According to MACE-MPA-0 (machine-learned potential), a neutral C vacancy defect (Va_C) (site 1 of 4) in tantalum vanadium carbide (Ta7VC8) (P-1, No. 2) (32-atom supercell, referenced to the pure elements) has an E_form of 0.32 eV.